First-principles data

Within r2SCAN, tetragonal YRu2Al2B (space group P4/mmm) is found to have a real part of the dielectric constant at a wavelength of 633 nm of 2.0 and an ε″(633 nm) of 11. HfTiGe (space group I4/mmm) was studied in r2SCAN, where its modulus of the Ti atomic spin moment with SO coupling equals 0.67 μ_B. Within r2SCAN, tetragonal SrLaPt (space group P4/mmm) is found to have a (ρλ)_max (worst transport axis) of 28.4 ×10⁻¹⁶ Ω m². rhombohedral SrFe12B6 (space group R-3m) was studied in r2SCAN, where its E_form equals -0.1 eV/atom. Within r2SCAN+rVV10, monoclinic P2H (space group C2/m) is found to have a pressure coefficient of the band gap dE_g/dP of -260 meV/GPa, a calculated band-gap deformation potential dE_g/d ln V of 3.76 eV, a calculated logarithmic volume derivative of the minimum direct bandgap of 4.06 eV and a bulk modulus B of 14.4 GPa. monoclinic Li4NiRuO6 (space group C2) was studied in r2SCAN+U, where its bulk modulus B equals 113 GPa. Ba2IrGa (space group R3m) was studied in r2SCAN+rVV10, where its ratio of absorption cross-section to particle volume for a small sphere suspended in water at wavelengths of 400 to 700 nm equals 24 μm²/μm³ and its ratio of absorption cross-section to particle volume for a small sphere suspended in water at wavelengths of 700 to 1350 nm equals 8.3 μm²/μm³. Within r2SCAN+U, tetragonal Sr2CrF6 (space group P42/mnm) is found to have a site-resolved magnetic moment (Cr) of 3.17 μ_B. Rh3In4 (space group R-3m) was studied in r2SCAN, where its bulk modulus B equals 138 GPa. cubic YMnNi4 (space group F-43m) was studied in r2SCAN, where its first-neighbor distance r(Ni–Ni) equals 2.41 angstrom, its Mn–Ni nearest-neighbor distance equals 2.85 angstrom and its Y–Ni nearest-neighbor distance equals 2.86 angstrom. monoclinic LiFe4CrO8 (space group C2/m) was studied in r2SCAN+U, where its Fe 3d electron count per atom (filled states) equals 5.7, its barycentre of the filled part of the Fe 3d band referenced to the valence band edge Ev equals -5.91 eV, its Cr 3d electron count per atom (filled states) equals 4.1, its barycentre of the filled part of the Cr 3d band referenced to the valence band edge Ev equals -2.22 eV, its O 2p electron count per atom (filled states) equals 5.2 and its barycentre of the filled part of the O 2p band referenced to the valence band edge Ev equals -3.38 eV. Within r2SCAN+U, hexagonal Ba3Fe2PtO9 (space group P63mc) is found to have a modulus of the Pt atomic spin moment with SO coupling of 0.16 μ_B. Within r2SCAN, hexagonal LaNiSi (space group P-6m2) is found to have a real part of the dielectric constant at a wavelength of 633 nm of -0.64 and an ε″(633 nm) of 10. rhombohedral Na2Sr(CO3)2 (space group R-3) was studied in r2SCAN, where its electron density-of-states effective mass equals 0.62 m_0, its effective density of states at the conduction band edge at 300 K equals 1.2e+19 cm^-3, its ΔE to next CB equals 0.49 eV, its effective mass of holes equals 6.7 m_0, its effective hole mass for density of states calculations equals 13 m_0 and its effective DOS Nv (T = 300 K) equals 1.2e+21 cm^-3. orthorhombic Cs2MnSnS4 (space group Fddd) was studied in r2SCAN+rVV10, where its average Bader volume of Cs equals 39.3 Å3, its average Bader volume of Mn equals 14.2 Å3, its average Bader volume of Sn equals 17.7 Å3 and its average Bader volume of S equals 36.5 Å3. Within HSE06, orthorhombic Sc2NbN3 (space group Pnma) is found to have a calculated band gap of 0.0 eV. monoclinic CaLa2Pd4Ga2 (space group C2/m) was studied in r2SCAN, where its interband contribution to ε2 at 3 eV equals 8.2 and its interband contribution to ε2 at 5 eV equals 7.9. monoclinic CaAg11Al (space group C2/m) was studied in r2SCAN, where its plasma frequency equals 5.65 eV, its square root of the mean-square Fermi velocity equals 8.80 ×10⁵ m/s, its electrical resistivity times electron MFP equals 14.3 ×10⁻¹⁶ Ω m², its smallest intraband plasma frequency equals 5.07 eV, its maximum plasma frequency equals 6.00 eV and its ρλ product along the best axis equals 12.7 ×10⁻¹⁶ Ω m². orthorhombic AuF2 (space group Cmce) was studied in r2SCAN+rVV10 shifted to the HSE06 gap, where its refractive index n (λ → ∞) equals 2.32, its electronic dielectric constant equals 5.37, its refractive index n (λ = 589 nm) equals 2.90, its double refraction at long wavelengths equals 0.918, its birefringence Δn at 589 nm equals 1.698 and its photon energy at which the direct absorption coefficient reaches 1 μm⁻¹ equals 2.50 eV. Within r2SCAN+rVV10, the 121Sb Mössbauer resonance in monoclinic BiSb11 (space group Cm) is found to have an average Mössbauer isomer shift (IS) referenced to InSb of -2.61 mm/s. Within r2SCAN+U, Ca2MnO3(PO4) (space group Cm) is found to have a P–O nearest-neighbor distance of 1.53 angstrom, a Mn–O nearest-neighbor distance of 1.65 angstrom and a Ca–O nearest-neighbor distance of 2.29 angstrom. orthorhombic Tl2In2TeSe3 (space group Fmm2) was studied in r2SCAN+rVV10, where its energy spacing of the two uppermost valence bands equals 0.86 eV. Within r2SCAN, tetragonal ScAl2Si (space group I4/mmm) is found to have an Al quadrupolar coupling magnitude of 0.396 MHz, a frequency of the uppermost Al NQR line of 0.119 MHz, a main component Vzz of the EFG tensor at Si of 6.38 ×10²¹ V/m² and a silicon electric field gradient (EFG) asymmetry parameter of 0.00. monoclinic Rh2GeSb (space group P21/m) was studied in r2SCAN, where its ratio of absorption cross-section to particle volume for a small sphere suspended in water at wavelengths of 400 to 700 nm equals 12 μm²/μm³ and its ratio of absorption cross-section to particle volume for a small sphere suspended in water at wavelengths of 700 to 1350 nm equals 3.5 μm²/μm³. Within r2SCAN+U, rhombohedral SrFe2O(BO3)2 (space group R32) is found to have a volumetric mass density of 3.03 g/cm3. Within r2SCAN, orthorhombic LaTa3O9 (space group Pnma) is found to have an average Bader volume of La of 17.8 Å3, an average Bader volume of Ta of 8.9 Å3 and an average Bader volume of O of 12.7 Å3. Within r2SCAN+rVV10, triclinic OsBr5 (space group P-1) is found to have a modulus of the Os atomic spin moment with SO coupling of 1.34 μ_B. Within r2SCAN, trigonal CaLaZn2Ga2 (space group P-3m1) is found to have a (ρλ)_max (worst transport axis) of 22.4 ×10⁻¹⁶ Ω m². Within r2SCAN, monoclinic RhTe (space group P21/c) is found to have a plasma frequency of 2.72 eV, a square root of the mean-square Fermi velocity of 3.54 ×10⁵ m/s, an electrical resistivity times electron MFP of 25.0 ×10⁻¹⁶ Ω m², a smallest intraband plasma frequency of 2.37 eV, a maximum plasma frequency of 3.18 eV and a ρλ product along the best axis of 20.0 ×10⁻¹⁶ Ω m². Within r2SCAN, CrMn2Rh9 (space group P4/mmm) is found to have a density of states at the Fermi energy of 0.91 per eV per atom. orthorhombic PbIn2O5 (space group Cmcm) was studied in r2SCAN, where its electron density-of-states effective mass equals 0.19 m_0, its effective density of states at the conduction band edge at 300 K equals 2.1e+18 cm^-3, its ΔE to next CB equals 1.92 eV, its effective mass of holes equals 1.1 m_0, its effective hole mass for density of states calculations equals 4.9 m_0 and its effective DOS Nv (T = 300 K) equals 2.7e+20 cm^-3. Zr3Pd2Zn (space group P4mm) was studied in r2SCAN, where its optical reflectivity R at 450 nm equals 54 %, its optical reflectivity R at 550 nm equals 54 %, its optical reflectivity R at 633 nm equals 56 % and its optical reflectivity R at 650 nm equals 57 %.